## HfPo [#194]
DFT-PBEsol results
DOS within ~0.4 eV of E_F: 0.411 states/eV per atom

## K4ZnSb2 [#166], (11-20) slab, film 11.9 angstroms in thickness
DFT-PBEsol results
electron affinity: 2.32 eV

## RuCuZn2 [#166]
DFT (r2SCAN) results
theoretical E_g: 0.00 eV

## Sc5GeSe2S3 [C2/m]
SG4 results
remark: doubtful: it includes the strain energy of another functional's geometry
formation energy from the elements: -1.67 eV atom⁻¹